Calculations on the neutral aluminum self-interstitial (Al$_{\mathrm{i}}$) in tetragonal Ti$_2$AlSn (space group P4/mmm) (periodic cell with 32 atoms) with r²SCAN+rVV10 yield a density of states N(E) averaged over approximately E$_F$ ± 0.4 eV of 0.663 states/eV per atom.

Calculations on a neutral vacancy on the palladium sublattice (V$_{\mathrm{Pd}}$) (site 5 of 5) in tetragonal WPd$_{12}$In$_3$ (space group P4/mmm) (periodic cell with 32 atoms) with r²SCAN+rVV10 yield a density of states N(E) averaged over approximately E$_F$ ± 0.4 eV of 0.446 states/eV per atom.

Calculations on a niobium substitutional on hafnium (Nb$_{\mathrm{Hf}}$) in orthorhombic HfNiP (space group Pnma) (substitution level 1/8) with GGA-PBEsol yield a density of states N(E) averaged over approximately E$_F$ ± 0.4 eV of 0.492 states/eV per atom.

With HSE, we obtain for an indium substitutional on aluminum (In$_{\mathrm{Al}}$) (site 1 of 3) in tetragonal Y$_2$IrPt$_3$Al$_4$ (space group P$\bar{4}$m2) (substitution level 1/16) a density of states N(E) averaged over approximately E$_F$ ± 0.4 eV of 0.433 states/eV per atom.

With HISS, we obtain for trigonal Ti$_3$Cu$_4$Ge$_2$ (space group P31m) a density of states N(E) averaged over approximately E$_F$ ± 0.4 eV of 0.338 states/eV per atom.

Calculations on a neutral vacancy on the aluminum sublattice (V$_{\mathrm{Al}}$) in monoclinic ordered Ga$_{1.5}$Al$_{0.5}$NAs (space group Pm) (periodic cell with 32 atoms) with r²SCAN+SOC yield a density of states N(E) averaged over approximately E$_F$ ± 0.4 eV of 0.139 states/eV per atom.

With HSE, we obtain for a cobalt substitutional on rhodium (Co$_{\mathrm{Rh}}$) (site 1 of 2) in orthorhombic Ca$_2$Rh$_4$NiB$_4$ (space group Fmmm) (substitution level 1/12) (remark: doubtful: the average over energy may be far from the value at the Fermi level itself, and can even change the other way) a density of states N(E) averaged over approximately E$_F$ ± 0.4 eV of 0.110 states/eV per atom.

With HSE, we obtain for a neutral Al-on-Rh antisite in RhPdCuAl (space group F-43m) (32-atom cell) a density of states N(E) averaged over approximately E$_F$ ± 0.4 eV of 0.211 states/eV per atom.